compound, space group, system, theory, remark, result
Ti2InGa, "P4/mmm, #123", "(110)-oriented surface, film 6.1 angstroms in thickness", HSE06 hybrid DFT, -, average DOS within approximately ±0.2 eV of the Fermi level 0.628 states/eV per atom
Hf5TaFe4, "P4/mmm, #123", -, r2SCAN meta-GGA, -, average DOS within approximately ±0.2 eV of the Fermi level 0.421 states/eV per atom
AuAg4In, P3m1, "(11-20) surface, 8.9 Å film", SOGGA, doubtful, average DOS within approximately ±0.2 eV of the Fermi level 0.361 states/eV per atom
Sc6IrAg5, "Cmmm, #65", "(010)-oriented surface, film 21.4 angstroms in thickness", DFT (PBEsol), -, average DOS within approximately ±0.2 eV of the Fermi level 0.839 states/eV per atom
HgTl, -, "(110)-oriented slab, ~11 Å thick, outermost Hg replaced by Li", HSE03, doubtful, average DOS within approximately ±0.2 eV of the Fermi level 0.366 states/eV per atom
W6Ag, "R-3, #148", "(10-11)-oriented surface, film 7.8 angstroms in thickness", r2SCAN+rVV10, -, average DOS within approximately ±0.2 eV of the Fermi level 0.821 states/eV per atom
BaPd2Ga, Pmmn, -, r2SCAN+SOC, -, average DOS within approximately ±0.2 eV of the Fermi level 0.353 states/eV per atom
TiAu4, "I4/m, #87", "(101)-oriented surface, film 13.5 angstroms in thickness", DFT (PBEsol), -, average DOS within approximately ±0.2 eV of the Fermi level 0.536 states/eV per atom
Hf2Ti4In3, "C2/m, #12", "(100)-oriented surface, film 6.9 angstroms in thickness", HSE06 hybrid DFT, -, average DOS within approximately ±0.2 eV of the Fermi level 0.549 states/eV per atom
Ba2Sr6Ca, C2/m, "(100) surface, 12.6 Å film", r2SCAN meta-GGA, doubtful, average DOS within approximately ±0.2 eV of the Fermi level 1.502 states/eV per atom
cerium sesquisulfide, -, "(001)-oriented slab, ~8 Å thick, outermost S replaced by Te", PBEsol+SOC, -, average DOS within approximately ±0.2 eV of the Fermi level 2.971 states/eV per atom; largest on-site spin moment 0.820 Bohr magnetons; largest orbital moment magnitude on any atom 0.745 Bohr magnetons
Sc4Ir2Rh, R-3m, "(0001) surface, 14.6 Å film", DFT (PBEsol), -, average DOS within approximately ±0.2 eV of the Fermi level 0.537 states/eV per atom
MnCr2TaO8, -, "(010)-oriented slab, about 10 Å thick, orientation given in the ordered crystal's axes, with sulfur in place of the outermost oxygen", r2SCAN meta-GGA, "doubtful: the cells may differ in a second way, such as a distortion that only some of them made, so their differences needn't come from the stated change", average DOS within approximately ±0.2 eV of the Fermi level 0.284 states/eV per atom; spin polarization around the Fermi energy 97.10 %; largest on-site spin moment 3.873 Bohr magnetons
CrAl, "Imma, #74", "(110)-oriented surface, film 3.7 angstroms in thickness", HSE06 hybrid DFT, -, average DOS within approximately ±0.2 eV of the Fermi level 0.525 states/eV per atom
NbVB, I4/mmm, -, MGGAC, -, average DOS within approximately ±0.2 eV of the Fermi level 0.438 states/eV per atom
Mn2NiAl3, "P4/mmm, #123", "(110)-oriented surface, film 5.9 angstroms in thickness", WC, -, average DOS within approximately ±0.2 eV of the Fermi level 0.671 states/eV per atom; largest on-site spin moment 3.612 Bohr magnetons
La3FeC3, "Cmcm, #63", "(001)-oriented surface, film 13.6 angstroms in thickness", DFT (PBEsol), -, average DOS within approximately ±0.2 eV of the Fermi level 0.698 states/eV per atom; spin polarization around the Fermi energy 2.31 %; largest on-site spin moment 0.583 Bohr magnetons
PtCu2Al2, P3m1, "(11-20) surface, 4.1 Å film", r2SCAN+SOC, doubtful, average DOS within approximately ±0.2 eV of the Fermi level 0.553 states/eV per atom
Ir2CoZn, "I-4m2, #119", "(100)-oriented surface, film 9.2 angstroms in thickness", HSE12s, -, average DOS within approximately ±0.2 eV of the Fermi level 0.413 states/eV per atom; spin polarization around the Fermi energy 10.53 %; largest on-site spin moment 2.667 Bohr magnetons
Y3Pd2Zn, "P-3m1, #164", "(10-10)-oriented surface, film 8.5 angstroms in thickness", DFT (PBEsol), -, average DOS within approximately ±0.2 eV of the Fermi level 0.674 states/eV per atom
Ti5RuFe4, "P4/mmm, #123", "(110)-oriented surface, film 8.3 angstroms in thickness", r2SCAN meta-GGA, -, average DOS within approximately ±0.2 eV of the Fermi level 0.753 states/eV per atom
Au4In3Sb3, "P3m1, #156", "(11-20)-oriented surface, film 9.1 angstroms in thickness", HSE06 hybrid DFT, -, average DOS within approximately ±0.2 eV of the Fermi level 0.322 states/eV per atom
KPtF6, -, "(11-20) film, about 7 Å thick, with Cl for the outermost F", AM05, "doubtful: the average over energy may be far from the value at the Fermi level itself, and can even change the other way", average DOS within approximately ±0.2 eV of the Fermi level 0.702 states/eV per atom
SrNi2P2, "I4/mmm, #139", -, r2SCAN-L, -, average DOS within approximately ±0.2 eV of the Fermi level 0.632 states/eV per atom